First-principles data

We ran DFT-LDA on hexagonal yttrium mononitride (YN) (space group P63/mmc, #194) (remark: doubtful: it includes the strain energy of another functional's geometry) and found that its E − E_rocksalt is 138.8 meV atom⁻¹. When orthorhombic germanium(II) sulfide (GeS) (space group Ibam, #72) is calculated with rVV10, the E − E_rocksalt is 81.53 meV atom⁻¹. When zinc-blende lithium chloride is calculated with PBE+D3, the E − E_rocksalt is 25.60 meV atom⁻¹. We ran DFT (PBE) on TlI-type silver(I) chloride (space group Cmcm, #63) and found that its E − E_rocksalt is 34.04 meV atom⁻¹. When cubic germanium monotelluride (GeTe) (space group F-43m, #216) is calculated with PET-OMat-S (machine-learned potential) (remark: doubtful: it includes the strain energy of another functional's geometry), the E − E_rocksalt is 233.6 meV atom⁻¹. When h-magnesia is calculated with DFT-LDA, the E − E_rocksalt is 88.46 meV atom⁻¹. We ran PBE+D3(BJ) on hexagonal barium sulphide (BaS) (space group P63/mmc, #194) (started as wurtzite) (remark: doubtful: it includes the strain energy of another functional's geometry) and found that its E − E_rocksalt is 157.1 meV atom⁻¹. When hexagonal potassium bromide (KBr) (space group P63/mmc, #194) is calculated with r²SCAN+D4, the E − E_rocksalt is 77.24 meV atom⁻¹. When GeSe (space group P63/mmc) is calculated with PW91 (remark: doubtful: it includes the strain energy of another functional's geometry), the E − E_rocksalt is 71.62 meV atom⁻¹.